Computed values

a-InGaZnO (In:Ga:Zn = 1:4:1), Zn atom (with a share of the trapped electrons; neighbours O at 2.00, 2.00, 2.23 and 2.39 Å; nearest metal Ga at 2.33 Å; 2.39 Å from the defect) at interstitial H (charge -1; as a hydroxyl; nearest metals Zn at 2.4 Å, Ga at 2.5 Å, Zn at 2.6 Å, Ga at 2.6 Å and In at 3.1 Å) | r2SCAN (remark: a learned potential made the glass; metals trap two of the electrons, and in HSE06 such forms are almost never as stable as charge +1; includes a lasting rearrangement of the glass) | n_s(defect) − n_s(no defect) within the same atom's sphere: 0.07
4H-CSi in P63mc, scandium–fluorine complex (Sc_Si–F_i), 4H polytype, charge +1, spin 1/2, on the quasi-cubic site of Si, about Cs symmetry, nucleus: Si with 4 C at 1.86 to 1.89 Å, 4.47 Å from the atom with the most spin, mean of 2 alike | HSE06 (remark: rough, as it's sensitive to the k-mesh; the isotropic part lacks core polarization) | Fermi-contact hyperfine coupling a for silicon-29: -2.66 MHz | b(²⁹Si) (A∥ = a + 2b): -2.50 MHz
Ta(110) with 3.3 F per nm² on its terrace, etch step *TaOF + *F → TaOF2(g) (the Ta is an adatom, and takes F from the terrace), 1.23 nm² cell | transition-state theory on RPBE//r2SCAN+rVV10 (remark: not checked against measurements; its electronic state is in doubt; the products lie above the transition state) | log10(k/s⁻¹) for barrier crossing at 25 °C: -4.8 | log10(k/s⁻¹) for barrier crossing at 250 °C: 2.8 | log10(k/s⁻¹) for barrier crossing at 600 °C: 6.8
orthorhombic O3PbZr, iron substitutional on lead (FePb), 4-fold oxygen-coordinated 4g site, mean bond distance 2.50 Å, atomic chemical potentials fixed at their elemental reference values | rev-vdW-DF2 with HSE06 band edges (remark: not checked against measurements) | defect formation energy at mid-gap: 1.49 eV | preferred defect charge q with the electron chemical potential at mid-gap: 1 e
non-polar Pbcn phase of Hf0.5Zr0.5O2 with 12.5% of the cations replaced by Al and 6.25% by Mo, relaxed lattice parameters and positions (zero stress), one Hf13Zr13Al4Mo2O64 SQS, no configurational averaging | r2SCAN+rVV10 | mean atomic charge of Al from Bader analysis: 2.60 e | mean atomic charge of Hf from Bader analysis: 2.73 e | mean atomic charge of Zr from Bader analysis: 2.69 e | mean atomic charge of Mo from Bader analysis: 2.88 e | mean atomic charge of O from Bader analysis: -1.35 e
single V atom on free-standing ML 1T-ZrS2 with a top-bottom S vacancy pair at the shortest possible separation | rev-vdW-DF2 on r2SCAN+rVV10 geometries (remark: the same calculation in r2SCAN+rVV10 missed its lab check; includes a lasting relaxation of the sheet; the empty opening is metastable) | binding strength at the deepest site, measured from the isolated atom (positive if bound): 4.52 eV | transition-state energy for penetration relative to the free atom: -3.11 eV | relative energy of the deepest site (zero: adatom on pristine sheet): -0.28 eV | transition-state energy for passing through the sheet, relative to an adatom on the pristine sheet: 1.13 eV
cubic SZn, yttrium substitutional on zinc (YZn) | DD-RSH-CAM | nearest-neighbour Y–S distance, charge state +1: 2.54 Å | off-center distance of the Y dopant, charge state +1: 0.11 Å | nearest-neighbour Y–S distance, charge state 0: 2.55 Å | off-center distance of the Y dopant, charge state 0: 0.38 Å | nearest-neighbour Y–S distance, charge state -1: 2.55 Å | off-center distance of the Y dopant, charge state -1: 0.22 Å
a-InGaZnO (In:Ga:Zn = 1:3:2), O atom (bonded to 1 In and 2 Ga at 1.87 to 2.09 Å), no defects, quench #8 | r2SCAN (remark: such values missed their lab check; a learned potential made the glass) | C_Q (e²qQ/h) of ¹⁷O: 5.78 MHz | quadrupolar asymmetry parameter η_Q: 0.14
amorphous SiCN:H dielectric whose H atomic fraction is 21% (represented by Si46N32C26H28), one Ar atom, at one cell's bottleneck, in a ring of 10 Si, 6 C and 4 N atoms, centred 1.69 Å from the nearest atom of the undisturbed glass, closest contact Ar to H 2.24 Å | transition-state theory on r2SCAN+rVV10 (remark: not checked against measurements; the glass is a bond-switching model; uncertain by an order of magnitude or more; a real film may be far more permeable) | log₁₀ gas permeability in mol·m/(m²·s·Pa), that cell, dilute limit, 25 °C: -28.0 | log₁₀ gas permeability in mol·m/(m²·s·Pa), that cell, dilute limit, 200 °C: -22.7 | log₁₀ gas permeability in mol·m/(m²·s·Pa), that cell, dilute limit, 400 °C: -20.0
solid Ru(C20H28) (C20H28 has SMILES CC(C)(C)C([c-]1cccc1)C([c-]1cccc1)C(C)(C)C), molecular crystal, space group P21212, 2 formula units per primitive cell, an ordered model of a disordered crystal | rev-vdW-DF2 (remark: this method missed its lab check on differences between like compounds; melting and decomposition are ignored; this method overstates metal-organics' vapor pressures, on average over tenfold; this functional's sublimation energies depend on the pseudopotentials) | log10 of the vapor pressure in Pa at 25 °C: -4.6 | log10 of the vapor pressure in Pa at 125 °C: 0.5 | log10 of the vapor pressure in Pa at 175 °C: 2.2 | log10 of the vapor pressure in Pa at 225 °C: 3.6 | T_sub(P_vap = 1 Torr): 444 K
fluorinated monoclinic HfO2(-111) surface with 18.3 F atoms per nm², recoil ejection of O from the surface, primary knock-on atom O, 2.94 Å deeper than the outermost atom, 4 O–Hf bonds to the slab, directed along the normal toward vacuum, 1.31 nm² cell, 0 K | r2SCAN molecular dynamics (remark: not checked against measurements) | outward kinetic energy of escaped oxygen (estimated, 18.95 eV recoil): 0.12 eV | outward kinetic energy of escaped oxygen (estimated, 19.77 eV recoil): 1.76 eV | outward kinetic energy of escaped oxygen (estimated, 21.52 eV recoil): 6.04 eV
RhCp(CO)2 adsorbed on Rh(100) | rev-vdW-DF2 (remark: this method missed its lab check on binding energies; an adsorbate's ring lies on the surface, and has nearly left its metal) | harmonic Gibbs free energy of adsorption at 10 Pa and 200 °C: -2.75 eV | harmonic Gibbs free energy of adsorption at 10 Pa and 300 °C: -2.44 eV | harmonic Gibbs free energy of adsorption at 10 Pa and 400 °C: -2.15 eV
amorphous InGaZnO4 with 6.9 OH/nm², band of the rock of CH3 bonded to Sn (the higher in wavenumber of 2 such; 2 modes per cell) at the reacting site after the step O-SnMe3* + H2O → O-SnMe2(OH)* + CH4 (earlier: SnMe4 binds at O-H and loses Me as CH4), computational cell 1.2 nm² in area | PBEsol (remark: not checked against measurements; one small patch, and a learned potential made the glass; another conformer than in r2SCAN+rVV10; the product may have lower forms) | IR intensity per cell from the dynamic dipole normal to the surface: 23 km/mol
gas-phase dissociative ionization e⁻ + NbCl5(OMe2) → NbCl4(OMe2) + Cl⁺ + 2 e⁻ | B2GP-PLYP-D3(BJ)//ωB97X-D3(BJ) (remark: not checked against measurements) | E_th (thermochemical, 0 K): 15.88 eV
corundum (Al2O3), magnesium–silicon complex (MgAl–SiAl), charge -1, spin 1/2, about C1 symmetry, nucleus: Si with 3 O at 1.69 to 1.74 Å, part of the defect and with the most spin | PBEsol on HSE06 geometries (remark: this charge is never the stable one) | spin-up minus spin-down electron count in the atom's Voronoi cell: 0.464 electrons
amorphous AlOF, ligand transfer F* + Ga(CH3)3 → CH3* + GaF(CH3)2, which hands CH3 to a top Al atom (originally bonded to 4 F and 2 O), 1.39 nm² cell | RPBE//r2SCAN+rVV10 (remark: not checked against measurements; one site of one small amorphous model; the starting site has a lower form) | adsorption energy before reaction (negative if bound): 0.34 eV | reaction energy from the separated reactants to the adsorbed products, before desorption: 1.00 eV